Simulation summary

PBE+D3(BJ) predicts that ScSbSe₂Te [R3m, no. 160] has a formation enthalpy of -0.8 eV/atom.
r²SCAN gives a neutral Cu interstitial in ordered Hf₀.₅Zr₀.₅O₂ [P4̄m2, no. 115] (24-atom cell) a net spin magnetization integrated over the cell of 0.969 μB and a largest local magnetic moment (spin contribution) of 0.159 μB.
vdW-DF-C09 gives a neutral missing Cl atom in a sheet of CrOCl (24-atom cell, from the pure elements) (remark: doubtful: it includes the strain energy of another functional's geometry) an E_form of 3.1 eV.
MACE-MPA-0 (machine-learned potential) predicts that AlBAs₂ [P4̄m2, no. 115] (remark: doubtful: the cell and its end members may not have kept one structure) has an energy relative to the composition-weighted average of BAs and AlAs in their F4̄3m forms of 220.9 meV/atom.